Calculated properties

alpha-PbO (P4/nmm)
functional: r2SCAN+rVV10
density: 9.34 g/cm^3
ΔE vs. competing phases: -197 meV per atom
cohesive energy of the solid: 4.25 eV per atom
experimental value: density 9.3 g/cm³ (litharge (tetragonal)), cohesive energy 3.4214 eV per atom (red, 0 K)

Sc₂AsS (I4₁/amd, tetragonal)
functional: DFT (r2SCAN)
density: 4.27 g/cm^3
ΔE vs. competing phases: 0 meV per atom
cohesive energy of the solid: 5.35 eV per atom
total density of states (TDOS) at EF: 0.38 per eV per atom

CeNiB₂O₆ (R3̄, rhombohedral)
functional: r2SCAN+U
density: 4.95 g/cm^3
ΔE vs. competing phases: 29 meV per atom

Mo₅Ta₃ (P4/mmm, tetragonal)
functional: DFT (r2SCAN)
density: 12.91 g/cm^3
ΔE vs. competing phases: 0 meV per atom
total density of states (TDOS) at EF: 0.50 per eV per atom